First-principles data

Mn2Fe3Pd3Ni2 (P4mm), (110) face, 5.7 Å film
functional: PBEsol
remark: not the ground state
N(E) within ~0.2 eV of E_F: 0.747 states/eV per atom
largest local magnetic moment (spin contribution): 4.207 μB

V2GaC MAX phase, Y-for-vanadium substitution (Y_V), 25% Y
functional: r²SCAN
unit-cell edge length a: 3.048 Å
unit-cell edge length c: 13.54 Å
mean dopant-site bond length (CN = 3): 2.399 Å
ΔV_atom/V_atom: 15.54 %

LaRhSn2 (Cmcm), (001) face, 6.9 Å film
functional: HSE12
N(E) within ~0.2 eV of E_F: 0.449 states/eV per atom

HfTaNbN3 (P3m1), neutral Nb vacancy (V_Nb) (site 2 of 2), 48-atom cell
functional: HSE06
N(E) within ~0.4 eV of E_F: 0.244 states/eV per atom

BiSb3SeTe5 (Cm)
functional: PET-OMAD-S+D3(BJ) (machine-learned potential)
B_0: 46 GPa

Ti2In2N (R-3m), neutral N interstitial, 35-atom cell, from the pure elements
functional: MACE-MPA-0 (machine-learned potential)
defect formation enthalpy ΔH_f: 0.1 eV

WRh3 (P63/mmc)
functional: optB88-vdW
N(E) within ~0.4 eV of E_F: 0.723 states/eV per atom

kesterite-type Cu2ZnGeTe4, B-for-Ge substitution (B_Ge), 1 in 4
functional: HSE06
computed E_LUMO − E_HOMO: 0.000 eV

CaAuP (P6_3/mmc), (11-20) face, 8.5 Å film
functional: AM05
computed smallest valence-to-conduction band gap at the same k-point: 1.138 eV

Ge7Si4C (Cm)
functional: vdW-DF3-opt2
N(E) within ~0.4 eV of E_F: 0.084 states/eV per atom

BaMgBiF (P4/nmm), (100) face, 11.6 Å film
functional: r2SCAN+D3(BJ)-ATM
γ_surf: 0.7 J m⁻²

L12 Pt3In (Pm-3m), (111) face, 4.6 Å film
functional: TM
remark: doubtful: it includes the strain energy of another functional's geometry
γ_surf: 1.8 J m⁻²

ZnIn2S4 (P-42m)
functional: PBEsol
θ_D from the mean sound velocity: 266.2 K

MnFeGe (Pmmn)
functional: r²SCAN
formation energy: -0.2 eV per atom

PbHg3Te4 (P-43m), In-for-Pb substitution (In_Pb), 1 in 4
functional: r2SCAN+SOC
computed E_LUMO − E_HOMO: 0.000 eV

ZrMoN2 (R-3), Nb-for-Zr substitution (Nb_Zr) (site 2 of 2), 1 in 12
functional: r²SCAN
unit-cell edge length a: 5.140 Å
unit-cell edge length c: 17.39 Å
mean dopant-site bond length (CN = 6): 2.223 Å
ΔV_atom/V_atom: -0.577 %

Sc2TiZn3 (P4/mmm)
functional: PBEsol
lowest optical phonon frequency at Γ (imaginary shown as negative): 111.4 cm⁻¹

Hf3VS4Se4 (Pm), P-for-Se substitution (P_Se) (site 3 of 4), 12.5% P
functional: BEEF-vdW
N(E) within ~0.4 eV of E_F: 0.270 states/eV per atom
spin polarization near the Fermi level: 56.79 %
total spin magnetic moment of the cell: 1.04 μB
largest local magnetic moment (spin contribution): 0.744 μB

PtPd2Au (C2/m), (11-20) face, 4.2 Å film
functional: HSE06
remark: doubtful: it includes the strain energy of another functional's geometry
γ_surf: 1.6 J m⁻²

Ta2Mo (P4/nmm), (100) surface, 8.0 Å film
functional: SevenNet-l3i5 (machine-learned potential)
γ_surf: 2.5 J m⁻²

Ag3Cu (P4/nmm)
functional: PET-OMAD-S (machine-learned potential)
mean atomic volume: 15 Å3/atom

elpasolite Rb2NaVF6
functional: PBEsol
N(E) within ~0.4 eV of E_F: 0.419 states/eV per atom
spin polarization near the Fermi level: 100 %
largest local magnetic moment (spin contribution): 1.609 μB

La4RuAu (C2/c), (010) surface, 12.7 Å film
functional: vdW-DF2
remark: doubtful: it includes the strain energy of another functional's geometry
γ_surf: 0.6 J m⁻²

LaZr2Ir2 (I4/mmm)
functional: PBEsol
B_0: 136 GPa